First-principles data

Ta-Ti compound Ta2Ti in P63/mmc by WC (remark: doubtful: it includes the strain energy of another functional's geometry) -> enthalpy of mixing ΔH_mix with respect to pure P6/mmm titanium and P6/mmm tantalum 0.269 meV atom⁻¹